Simulation summary

Cd2HgS2Te (I-4m2, tetragonal) by DFT-HSE06 → enthalpy of formation -0.51 eV/atom
K2CaCdSb2 (P-4m2, tetragonal), under uniaxial strain of -1.2% in the [100] direction by AM05 → atomic volume 34.1 Å^3/atom
Ta2TiNi (P4mm, tetragonal) by DFT-r2SCAN → bulk resistivity × MFP, basal plane 13.01 10⁻¹⁶ Ω m², c-axis resistivity scaling figure of merit (ρ0λ) 33.14 10⁻¹⁶ Ω m²
W2IrNi (Pmm2), +1.5% uniaxial strain along [100] by DFT-HSE06 → atomic volume 14.1 Å^3/atom
La2PtAg3 (Pmm2, orthorhombic) by DFT-HSE06 → DOS within ~0.4 eV of EF 0.564 states/eV per atom
LiClF (I4/mmm, tetragonal) by DFT-HSE06 → theoretical density 2.213 g/cc, average distance from each atom to its closest neighbor 1.896 Å, a-axis length 3.140 Å, length of lattice vector c 18.69 Å, ⟨d⟩ from the Li site to its 5 NNs 2.149 Å
MnRu3Sn8 (P422, tetragonal) by DFT-PBEsol → enthalpy of formation -0.16 eV/atom
ZnIn2S2Se2 (P1, triclinic), pressurized to 4 GPa by PBEsol+D3 → atomic volume 22.2 Å^3/atom
Nb2PtAu (P4/mmm, tetragonal), keeping the Nb2PtNi lattice by optB88-vdW (remark: doubtful) → DOS within ~0.2 eV of EF 0.622 states/eV per atom, mean Fermi velocity ⟨vF⟩ 4.992 10⁵ m/s
LiIrTe2 (R-3m) by DFT-PBEsol → reciprocal of the direction-averaged inverse hole effective mass 0.464 m₀, shear modulus (VRH average) 22.23 GPa, modulus of elasticity (Hill average) 57.51 GPa, stiffness matrix element C11 125.6 GPa, stiffness matrix element C12 47.79 GPa
Ba4SeTe3 (Cmmm) by SCAN (remark: doubtful) → effective mass of electrons 0.38 m₀
MgCdSi2SbAs3 (P1, triclinic) by DFT-PBEsol → longitudinal sound velocity vl (polycrystalline) 4.607 km s⁻¹, transverse elastic wave velocity in the polycrystal 2.446 km s⁻¹, elastic Debye temperature θD 278.6 K